Crystal & Space group & Method & per-atom electron population of the occupied W(5d) states & Centre of gravity of the occupied W 5d states with respect to the Fermi energy [eV] & per-atom electron population of the occupied N(2p) states & Centre of gravity of the occupied N 2p states with respect to the Fermi energy [eV] \\
\hline
N3 Sr3 W1 & P63/m, #176 & DFT-r2SCAN & 4.0 & -4.34 & 4.4 & -4.07 \\